[HSE06 hybrid DFT] Sc2GaAlO6 [R3] (remark: doubtful: it includes the strain energy of another functional's geometry): enthalpy of mixing ΔH_mix from the R3 end members Ga3AlO6 and Sc3AlO6 = 6.321 meV atom⁻¹
[DFT (PBEsol)] ScGa2AlO6 [R3]: enthalpy of mixing ΔH_mix from the R3 end members Ga3AlO6 and Sc3AlO6 = 14.55 meV atom⁻¹